First-principles data

| Compound | System | Functional | Remark | Result |
|---|---|---|---|---|
| yttrium replacing hafnium paired with a vacancy of oxygen at the 180-degree domain wall on (010) in polar orthorhombic (Pca21) Hf0.5Zr0.5O2 | with the tetragonal pattern reversed and the polar layers in register, which is locally Pbca, cations ordered in planes that alternate along c, charge +1, defect at (0, 0, 0) and (-0.25, -0.25, -0.25) of the non-polar parent's cell, 3-fold O site, one defect per 53 Å² of wall | r²SCAN on r²SCAN+rVV10 geometries | not checked against measurements; uncorrected for its images' field, which can attract the wall | binding energy of the defect to the domain wall, positive for attraction -0.013 eV; absolute domain-to-domain energy difference of the defect 0.697 eV |
| pair of B and Sc atoms, each substituting for Ga, at the 180° domain wall on the (10-10) plane of wurtzite GaN | zigzag-type inversion domain wall (IDB*), charge 0, defect occupying (0.333, 0.667, 0) and (-0.333, 0.333, -0.5) of the non-polar reference cell, one per 99 Å² of wall | LDA on r²SCAN+rVV10 geometries | not checked against measurements | binding energy of the defect to the domain wall, positive for attraction 0.206 eV; absolute domain-to-domain energy difference of the defect 0.076 eV |
| substitutional Nb atom occupying the Li site at the (11-20) wall between 180° domains in R3c LiNbO3 | Y-wall, charge state +4, defect site (0.25, 0.25, 0.25) in rhombohedral coordinates of the non-polar reference structure, 82 Å² wall area per defect | LDA on r²SCAN+rVV10 geometries | not checked against measurements; a deeper place may be missing; uncorrected for its images' field, which can attract the wall | binding energy of the defect to the domain wall, positive for attraction 0.063 eV |
| substitutional Hf atom occupying the Nb site at the (11-20) wall between 180° domains in R3c LiNbO3 | Y-wall, charge state -1, defect site (0, 0, 0) in rhombohedral coordinates of the non-polar reference structure, 82 Å² wall area per defect | PBEsol on r²SCAN+rVV10 geometries | not checked against measurements; uncorrected for its images' field, which can attract the wall | binding energy of the defect to the domain wall, positive for attraction 0.073 eV; absolute domain-to-domain energy difference of the defect 0.002 eV |
| missing N atom at the 180° domain boundary on (21-30) in wurtzite-phase AlN | IDB*, kink density 1 per 2.5 cells, wall displacement via kink migration, charge +1, wall coverage one defect per 123 Å² | HSE06 on r²SCAN+rVV10 geometries | not checked against measurements; uncorrected for its images' field, which can attract the wall | binding energy of the defect to the domain wall, positive for attraction 0.222 eV; absolute domain-to-domain energy difference of the defect 0.000 eV |
| Gd-for-Hf substitution at the (010)-plane 180° ferroelectric domain wall in o-phase (Pca2_1) HfO2 | defect at (0, 0, 0) of the nonpolar prototype cell, charge state -1, one per 53 Å² of a Pbca-type wall that reverses the tetragonal pattern and keeps polar-layer registry | r²SCAN+rVV10 | not checked against measurements; uncorrected for its images' field, which can attract the wall | binding energy of the defect to the domain wall, positive for attraction 0.052 eV; absolute domain-to-domain energy difference of the defect 0.000 eV |
| substitutional Nd atom occupying the Li site at the (11-20) wall between 180° domains in R3c LiNbO3 | Y-wall, charge state +2, defect site (0.25, 0.25, 0.25) in rhombohedral coordinates of the non-polar reference structure, 82 Å² wall area per defect | r²SCAN on r²SCAN+rVV10 geometries | not checked against measurements; uncorrected for its images' field, which can attract the wall | binding energy of the defect to the domain wall, positive for attraction 0.067 eV; absolute domain-to-domain energy difference of the defect 0.000 eV |
| vacant O site at the 180° domain wall lying in the (100) plane of the polar o-phase (Pca2₁) of Hf0.5Zr0.5O2 | with the tetragonal pattern reversed and the polar layers in register, cations ordered in planes that alternate along c, charge +1, defect at (0.25, 0.75, 0.25) of the non-polar parent's cell, 3-fold O site, one defect per 51 Å² of wall | HSE06 on r²SCAN+rVV10 geometries | not checked against measurements; the wall doesn't stay at some places; the wall slides freely from some places; uncorrected for its images' field, which can attract the wall | binding energy of the defect to the domain wall, positive for attraction 0.580 eV |
| Al-for-Ga substitution at the (21-30) 180° domain wall of wurtzite-structure GaN | IDB*, kink density 1 per 2.5 cells, wall displacement via kink migration, charge 0, wall coverage one defect per 87 Å² | r²SCAN on r²SCAN+rVV10 geometries | not checked against measurements | binding energy of the defect to the domain wall, positive for attraction 0.062 eV; absolute domain-to-domain energy difference of the defect 0.000 eV |
| Si-for-Zr substitution at the (010)-plane 180° ferroelectric domain wall in o-phase (Pca2_1) ZrO2 | tetragonal order retained and polar layers in registry across the DW, defect charge 0, site (0, 0, 0) of the nonpolar reference cell, 1 defect/54 Å² of DW | HSE06 on r²SCAN+rVV10 geometries | not checked against measurements; the defect partly reverses its neighbours; the wall slides freely from some places; the wall is held partway through a step, so it depends on the defects' spacing | binding energy of the defect to the domain wall, positive for attraction 0.797 eV |
| La in place of Hf paired with a vacancy of O at the 180° domain wall on (010) in polar orthorhombic (Pca21) HfO2 | with the tetragonal pattern reversed and the polar layers in register, which is locally Pbca, charge +1, defect at (0, 0, 0) and (-0.25, -0.25, 0.25) of the non-polar parent's cell, 3-fold O site, one defect per 53 Å² of wall | r²SCAN on r²SCAN+rVV10 geometries | not checked against measurements; uncorrected for its images' field, which can attract the wall | binding energy of the defect to the domain wall, positive for attraction 0.034 eV; absolute domain-to-domain energy difference of the defect 0.001 eV |
| F_O defect at a head-to-tail 90° (101) domain wall in tetragonal PbTiO3 | DW area 89 Å² per defect, defect charge state +1, frac. coords. (0.5, 0.5, 0) in the nonpolar parent cell | HSE06 on r²SCAN+rVV10 geometries | not checked against measurements; the periodic cell distorts the wall's potential step; uncorrected for its images' field, which can attract the wall | binding energy of the defect to the domain wall, positive for attraction 0.240 eV; absolute domain-to-domain energy difference of the defect 0.006 eV |